Computed values

optB88-vdW gives Sc substituting for Zr (Sc_Zr) in Zr2Sn2PtS10 in P-3m1, trigonal (1 in every 6 substituted) (remark: doubtful: it includes the strain energy of another functional's geometry) a ΔE_sub of 0.29 eV.
r²SCAN+D4 predicts that a neutral F vacancy defect (Vac_F) (5-fold site) in Rb3NaBe2F8 in P-3m1, trigonal (pure-element reservoirs, 28-atom supercell) has a ΔEf of 7.22 eV.